Compound, System, Functional, Remark, Change in Gibbs energy on reaction at 25 °C [kJ/mol]
conversion of [SiH2(BH3)(SiH2OH)]⁻ and H2O2 to [SiH2(BH3)(OSiH2OH)]⁻ and H2O in water, "1 M undissociated species in pure water, implicit solvent only", DLPNO-CCSD(T)/CBS//B3LYP-D4 plus ωB97M-V/SMD solvation, checked against only a few measurements, -542.2
aqueous reaction HF + H15FSi10 (SMILES F[SiH]1[SiH]2[SiH2][SiH]3[SiH2][SiH]([SiH2]2)[SiH2][SiH]1[SiH2]3) → H16F2Si10 (SMILES F[SiH](F)[SiH]1[SiH2][SiH]2[SiH2][SiH2][SiH2][SiH]([SiH2]2)[SiH2]1), "1 M undissociated species in pure water, implicit solvent only", ωB97M-V/C-PCM//B3LYP-D4, checked against only a few measurements, -90.4
formation of In(OH)3(H2O) and Sn(OH)4 from H2O and Sn(OH)3(OIn(OH)2(H2O)) in an aqueous medium, "1 M undissociated species in pure water, implicit solvent only", ωB97M-V/C-PCM//B3LYP-D4, checked against only a few measurements, 3.3
the aqueous reaction H2O2 + GeH2(OH)(SiH3) → H2O + GeH2(OH)(OSiH3), "undissociated molecules at 1 mol/L in pure water, no explicit solvent", PBE0-D3(BJ)/SMD//B3LYP-D4, checked against only a few measurements, -429.9
aqueous reaction HF + [B(OH)3(OSiH3)]⁻ → [BF(OH)3]⁻ + SiH3(OH), "1 M undissociated species in pure water, implicit solvent only", DLPNO-CCSD(T)/CBS//B3LYP-D4 plus ωB97M-V/SMD solvation, "ωB97M-V favors borates' fluorination far too much, to judge by measurements; the continuum hydrates HF too weakly; continuum solvation is poor at so high a charge", -47.5
reaction Si(NH2)3(NHSi(OH)3) + H2O → Si(OH)(NH2)3 + Si(OH)3(NH2) in aqueous solution, "1 M undissociated species in pure water, implicit solvent only", PBE0-D3(BJ)/SMD//B3LYP-D4, checked against only a few measurements, -31.8
aq. reaction producing CH3COOH + Si(OH)(GeH3)2(SiH3) from CH3C(O)OOH + SiH(GeH3)2(SiH3), "1 M undissociated species in pure water, implicit solvent only", r2SCAN-D4/SMD//B3LYP-D4, checked against only a few measurements, -385.1
aq. reaction producing CH3COOH + SiH(GeH3)2(OSiH3) from CH3C(O)OOH + SiH(GeH3)2(SiH3), "1 M undissociated species in pure water, implicit solvent only", DLPNO-CCSD(T)/CBS//B3LYP-D4 plus ωB97M-V/SMD solvation, checked against only a few measurements, -490.2